Calculated properties

We ran PBEsol on the (100) Co2ZrP2 surface (I4/mmm) (7.3 Å thick layer) and found that its mean distance to the nearest neighbour is 2.239 Å, its distance between the film's outermost nuclei is 5.828 Å and its shortest distance between two atoms is 2.112 Å.
We ran LC-ωPBE on CsCu3S2 (P-3m1) and found that its calculated widest gap near the Fermi level is 7.043 eV and its calculated gap between filled and empty levels is 7.043 eV.
When AlRhMo2 (P4/mmm) is calculated with HSE06, the calculated band gap is 0.00 eV.
We ran HSE06 on the (110) surface of HoAsO4 (I41/amd) (7.5 Å film) and found that its ionization energy is 8.80 eV.
When a neutral Ag-on-Pd antisite in SrPdAg4 (P-6m2) (36-atom cell, from the pure elements) is calculated with r2SCAN, the defect formation energy is 0.58 eV.
When a neutral niobium interstitial (Nb_i) in Nb2YBa3O9 (P-3m1) (30 atoms/cell) is calculated with r2SCAN, the density of states within about 0.4 eV of the Fermi level is 0.199 states/eV per atom.
We ran mBEEF on RuCoNi2Si8 (I4/mmm) and found that its density of states within about 0.4 eV of the Fermi level is 0.276 states/eV per atom.
We ran r2SCAN on Sn4AgAuNiCo (Cm) and found that its density of states within about 0.4 eV of the Fermi level is 0.517 states/eV per atom, its shear modulus (Hill average) is 40.30 GPa, its Young's modulus (Hill average) is 106.9 GPa, its energy of mixing from Ni2AuAgSn4 and Co2AuAgSn4 in the C2/m structure is 1.132 meV/atom, its Poisson's ratio (Hill average) is 0.327 and its longitudinal speed of sound in a polycrystal is 4.049 km/s.